PBEsol run on a single Rh adatom on two layers of pseudomorphic Rh on Cu(111) (remark: not checked against measurements; a lower route may have been missed; the adatom is partly embedded, or the surface buckles under it; probably depends on the cell's size; the added element's arrangement is assumed) finished: adatom migration barrier for hopping in the most favorable direction = 0.480 eV, second-lowest directional hopping barrier for surface diffusion = 0.480 eV
PBEsol run on a single Ta adatom on W(110) under 1.5% of biaxial compression (remark: not checked against measurements) finished: adatom migration barrier for hopping in the most favorable direction = 0.727 eV
RPBE run on Y monomer on Ru(101̄0) (remark: the same calculation in r2SCAN+rVV10 missed its lab check on barriers; the program warned about an electronic state; the slab's magnetism may be an artefact) finished: adatom migration barrier for hopping in the most favorable direction = 0.103 eV, second-lowest directional hopping barrier for surface diffusion = 1.045 eV
HSE06//r2SCAN+rVV10 run on a single N adatom on monolayer 1T-HfS2 (remark: the same calculation in r2SCAN+rVV10 missed its lab check on barriers; the adatom is metastable, as it's lower once it enters or rearranges the surface; it may sink or react before it hops; the program warned about an electronic state) finished: adatom migration barrier for hopping in the most favorable direction = 1.431 eV
HSE06//r2SCAN+rVV10 run on a single S adatom on monolayer 1T-SnS2 (remark: the same calculation in r2SCAN+rVV10 missed its lab check on barriers) finished: adatom migration barrier for hopping in the most favorable direction = 0.856 eV
r2SCAN+rVV10 run on single Pt adatom on the bare W termination of WC(0001) (remark: this method missed its lab check on barriers) finished: adatom migration barrier for hopping in the most favorable direction = 0.709 eV
r2SCAN+rVV10 run on a single P adatom on Ir(100) (remark: this method missed its lab check on barriers) finished: adatom migration barrier for hopping in the most favorable direction = 1.272 eV
PBEsol run on B monomer on Rh(100) (remark: the same calculation in r2SCAN+rVV10 missed its lab check on barriers; the saddle lies beneath the surface) finished: adatom migration barrier for hopping in the most favorable direction = 1.384 eV
r2SCAN+rVV10 run on adsorbed Cu monomer on compressively strained Au(111) (1.5%, biaxial) (remark: not checked against measurements) finished: adatom migration barrier for hopping in the most favorable direction = 0.110 eV
RPBE run on a single In adatom on Pd(111) (remark: the same calculation in r2SCAN+rVV10 missed its lab check on barriers; the slab's magnetism may be an artefact) finished: adatom migration barrier for hopping in the most favorable direction = 0.084 eV
r2SCAN+rVV10 run on isolated Cl atom adsorbed on bare α-SiO₂(0001) terminated by Si–O–Si siloxane bridges (remark: this method missed its lab check on barriers; the search for paths was incomplete) finished: adatom migration barrier for hopping in the most favorable direction = 0.068 eV, second-lowest directional hopping barrier for surface diffusion = 0.076 eV
r2SCAN+rVV10 run on single Bi adatom on clean RuAl(110) (remark: this method missed its lab check on barriers; the program warned about an electronic state; the slab's magnetism may be an artefact) finished: adatom migration barrier for hopping in the most favorable direction = 0.569 eV
rev-vdW-DF2 run on a single Sb adatom on monolayer 1T-PtS2 (remark: the same calculation in r2SCAN+rVV10 missed its lab check on barriers; functionals disagree on its spin) finished: adatom migration barrier for hopping in the most favorable direction = 0.025 eV
RPBE run on Rh monomer on Mo(211) (remark: the same calculation in r2SCAN+rVV10 missed its lab check on barriers) finished: adatom migration barrier for hopping in the most favorable direction = 0.388 eV, second-lowest directional hopping barrier for surface diffusion = 1.353 eV, energy barrier for the exchange mechanism with a surface atom = 1.408 eV
PBEsol run on Cu monomer on Al(111) with a quarter of the first-layer atoms replaced by Ti (remark: not checked against measurements; the adatom is metastable, as it's lower once it enters or rearranges the surface; the added element's arrangement is assumed) finished: adatom migration barrier for hopping in the most favorable direction = 0.196 eV
PBEsol run on adsorbed Co monomer on compressively strained Ta(110) (3%, biaxial) (remark: not checked against measurements; functionals disagree on its spin) finished: adatom migration barrier for hopping in the most favorable direction = 0.517 eV
RPBE run on a single Co adatom on Pt(111) with a quarter monolayer of I (remark: not checked against measurements; the adatom is metastable, as it's lower once it enters or rearranges the surface; it may sink or react before it hops; the added element's arrangement is assumed) finished: adatom migration barrier for hopping in the most favorable direction = 0.439 eV
r2SCAN+rVV10 run on Nb monomer on Zr(0001) (remark: this method missed its lab check on barriers; the slab's magnetism may be an artefact) finished: adatom migration barrier for hopping in the most favorable direction = 0.025 eV
RPBE run on a single Y adatom on bare TiN(111), ending in Ti (remark: the same calculation in r2SCAN+rVV10 missed its lab check on barriers; the program warned about an electronic state; the slab's magnetism may be an artefact) finished: adatom migration barrier for hopping in the most favorable direction = 0.062 eV
r2SCAN+rVV10 run on a single Mg adatom on monolayer WSe2 (remark: this method missed its lab check on barriers) finished: adatom migration barrier for hopping in the most favorable direction = 0.037 eV
rev-vdW-DF2 run on Sn monomer on monolayer MoSe₂ (remark: the same calculation in r2SCAN+rVV10 missed its lab check on barriers) finished: adatom migration barrier for hopping in the most favorable direction = 0.149 eV
rev-vdW-DF2 run on a single In adatom on bare Si(100), with buckled dimers (p(2×2)) (remark: the same calculation in r2SCAN+rVV10 missed its lab check on barriers; the search for paths was incomplete) finished: adatom migration barrier for hopping in the most favorable direction = 0.243 eV, second-lowest directional hopping barrier for surface diffusion = 0.318 eV
RPBE run on a single Mg adatom on bare NiSi(010), in the setting Pnma, whose b is the shortest axis (remark: the same calculation in r2SCAN+rVV10 missed its lab check on barriers; probably depends on the cell's size; the thin slab distorts; the surface is metastable, as it has a lower form) finished: adatom migration barrier for hopping in the most favorable direction = 0.536 eV, second-lowest directional hopping barrier for surface diffusion = 0.978 eV
HSE06//r2SCAN+rVV10 run on single Sn atom adsorbed on the pristine β-Si₃N₄(0001) surface (remark: the same calculation in r2SCAN+rVV10 missed its lab check on barriers; the surface is metastable, as it has a lower form) finished: adatom migration barrier for hopping in the most favorable direction = 0.959 eV